r²SCAN+rVV10 predicts that the etch step (*Si)(*SiH)SiF2 + HF(g) → (*Si)SiF3 + *SiH2 (HF breaking the Si-Si chain bond; once the site has reacted with 1 HF) on hydrogen-terminated silicon (110) with one Si-H bond per top-layer atom (periodic slab with a lateral area of 1.25 nm²) (remark: not checked against measurements) has an adsorption energy before reaction (negative if bound) of -0.27 eV, a reaction energy (from the separated reactants to the product) of -0.77 eV and a reaction energy (from the separated reactants to the product, at the best site found) of -0.92 eV.

r²SCAN+rVV10 predicts that the reaction O-H* + SiMe3(OMe) → O-SiMe3* + MeOH (first ligand exchange) on α-cristobalite SiO2(101) surface with a single-silanol density of 4.9 nm⁻² (1.63 nm² slab cell) (remark: not checked against measurements) has an adsorption energy before reaction (negative if bound) of -0.83 eV, a reaction energy (from the separated reactants to the separated products) of -0.44 eV, a reaction energy (from the separated reactants to the adsorbed products, before desorption) of -1.27 eV and a desorption energy of the gaseous product of 0.83 eV.

HSE06-D3(BJ)//r²SCAN+rVV10 with a ωB97M-V cluster correction gives the etch step (*Si)Si(OH)3 + H2O(g) → *SiH + Si(OH)4(g) (H2O breaking the last Si-Si back bond; once the site has reacted with 2 H2O) on H-terminated Si0.5Ge0.5(100)-(2×1) with one H per dimer atom (1.22 nm² cell, at the silicon atom that initially has bonds of 1.63, 1.64 and 1.65 Å to oxygen and 2.36 Å to silicon and loses the 2.36 Å bond) (remark: not checked against measurements; one random arrangement of the alloy) an adsorption energy before reaction (negative if bound) of -0.43 eV.

r²SCAN+rVV10 gives the etch step (*N)2(*NH)Si(NH2) + HF(g) → (*N)2SiF(NH2)···*NH2 (HF adding across the Si-N back bond (to *NH), with a neighbouring group of the surface as the proton's relay) on amorphous Si3N4 functionalized with NH2 (4.3/nm²) and NH (4.3/nm²) (at the Si that starts bonded to N at 1.71, N at 1.71, N at 1.81 and N at 1.85 Å, 1.16 nm² cell) (remark: not checked against measurements; one patch of a glass that a learned potential made; one site of one small amorphous model; the surface is metastable, as it has a lower form) an adsorption energy before reaction (negative if bound) of -0.88 eV.

RPBE//r²SCAN+rVV10 predicts that the etch step H(g) → H (on its neighbour Ge), with the surface's Ge-Ge parted (the first reaction of H• near the Ge-Ge back bond of (*Ge)2GeCl2; once the site has reacted with 1 Cl2) on (2×1)-reconstructed Ge(100) carrying one Cl on every dimer atom (lateral cell area of 1.28 nm²) (remark: not checked against measurements; includes the strain of a crowded layer) has an adsorption energy before reaction (negative if bound) of 0.09 eV and a reaction energy (from the separated reactants to the product) of -0.96 eV.